Calculated properties

Calculations on Ti2NbTe6 (space group C2/m) with HSE yield a max abs(m) in Nb atomic spheres of 0.51 Bohr magnetons and a max abs(m) in Ti atomic spheres of 0.14 Bohr magnetons. With r²SCAN, we obtain for monoclinic Ca3Ge2P4 (space group P21/c, no. 14) a bulk modulus of 58 GPa. With HSE, we obtain for Sr3CoTi2O9 (space group P-3m1) a calculated energy gap of 2.13 eV. Calculations on hexagonal Se6Ta3Y (space group P6322, no. 182) with r²SCAN yield an electron effective mass m* of 0.70 m₀. With r²SCAN, we obtain for orthorhombic Mg2RhSr (space group Cmcm, no. 63) (remark: metallic, and in good metals electrons carry most of the heat) a Pugh's ductility index (B/G) of 1.76, a longitudinal elastic wave velocity (vl) of 4.21 km s⁻¹, a transverse elastic wave velocity vt of 2.39 km s⁻¹, a Debye velocity of 2.66 km s⁻¹, a ΘD of 273 K and a lower limit of lattice thermal conductivity of 0.59 W/(m K). Calculations on ScCo4Zn (space group F-43m) with r²SCAN yield a L* (CIELAB colour) of 82, a CIELAB a* (+ red, − green) of 6, a CIELAB yellow-blue coordinate b* of 4 and a chroma (C*ab) of 7. With r²SCAN, we obtain for LaRu2PdGa4 (space group R-3m) an unscreened plasma frequency of 4.19 eV, a root-mean-square Fermi velocity of 4.76 ×10⁵ m/s, a ρλ of 14.9 ×10⁻¹⁶ Ω m², a plasma frequency along the direction where it is lowest of 2.42 eV, a maximum Drude plasma frequency of 4.83 eV and a product of resistivity and electron mean free path along the most favourable axis of 11.8 ×10⁻¹⁶ Ω m². Calculations on Ba2MnO3 (space group C2/c) with r²SCAN+U shifted to the HSE06 gap yield a direct absorption onset at α = 1 μm⁻¹ of 3.53 eV, a calculated E_onset − Eg of 0.04 eV, a direct absorption onset at α = 10 μm⁻¹ of 4.08 eV, a 589 nm absorption coefficient due to k-conserving transitions of 0.00 per μm and a theoretical maximum power conversion efficiency of a 0.5 μm thick solar cell from direct absorption of 1.1 %.